Simulation summary

At the r²SCAN+rVV10 level, Ac(NO3)(OH)2 in P21 shows a mh* (DOS) of 9.9 m_0, an effective density of states in the valence band at 300 K of 7.8e+20 cm^-3 and a valence-band separation Ev1 − Ev2 of 0.03 eV.
According to r²SCAN+rVV10, (O2)Bi2F6 in Cmce has a mh* (DOS) of 2.7 m_0, an effective density of states in the valence band at 300 K of 1.1e+20 cm^-3 and a spacing between the uppermost valence band and the next one of like spin of 0.17 eV.
At the r²SCAN+rVV10 level, HgV2O2F8 in P-1 shows a mh* (DOS) of 7.2 m_0, an effective density of states in the valence band at 300 K of 4.9e+20 cm^-3 and a valence-band separation Ev1 − Ev2 of 0.01 eV.
According to r²SCAN+U+rVV10, Fe(OH)Cl in P21/c has a mh* (DOS) of 20 m_0, an effective density of states in the valence band at 300 K of 2.2e+21 cm^-3 and a spacing between the uppermost valence band and the next one of like spin of 0.00 eV.
According to r²SCAN+rVV10, LuScS2Cl2 in Pmm2 has a mh* (DOS) of 2.0 m_0, an effective density of states in the valence band at 300 K of 7.1e+19 cm^-3 and a valence-band separation Ev1 − Ev2 of 0.07 eV.
According to r²SCAN+rVV10, Rb5PuO4 in P-1 has a mh* (DOS) of 9.8 m_0, an effective density of states in the valence band at 300 K of 7.7e+20 cm^-3 and a spacing between the uppermost valence band and the next one of like spin of 0.00 eV.
According to r²SCAN+rVV10, PtTeIBr in P21/m has a mh* (DOS) of 0.61 m_0, an effective density of states in the valence band at 300 K of 1.2e+19 cm^-3 and a valence-band separation Ev1 − Ev2 of 0.49 eV.
At the r²SCAN+rVV10 level, C13H10Ag3As2NO5 in P-1 shows a mh* (DOS) of 5.4 m_0, an effective density of states in the valence band at 300 K of 3.1e+20 cm^-3 and a valence-band separation Ev1 − Ev2 of 0.11 eV.
According to r²SCAN+rVV10, AgPdBr4 in C2/c has a mh* (DOS) of 1.6 m_0, an effective density of states in the valence band at 300 K of 5.3e+19 cm^-3 and a spacing between the uppermost valence band and the next one of like spin of 0.04 eV.
At the r²SCAN+rVV10 level, Sb2Se in P1 shows a mh* (DOS) of 1.2 m_0, an effective density of states in the valence band at 300 K of 3.2e+19 cm^-3 and a valence-band separation Ev1 − Ev2 of 0.34 eV.
According to r²SCAN+rVV10, Au2SCl2 in P-1 has a mh* (DOS) of 1.1 m_0, an effective density of states in the valence band at 300 K of 2.7e+19 cm^-3 and a valence-band separation Ev1 − Ev2 of 0.02 eV.
At the r²SCAN+U+rVV10 level, NH4MnPO4·H2O in Pnma shows a mh* (DOS) of 11 m_0, an effective density of states in the valence band at 300 K of 8.9e+20 cm^-3 and a spacing between the uppermost valence band and the next one of like spin of 0.00 eV.